First-principles data

When InGaTe2 (R-3m) is calculated with DFT-PBEsol, the formation energy per atom is -0.25 eV per atom.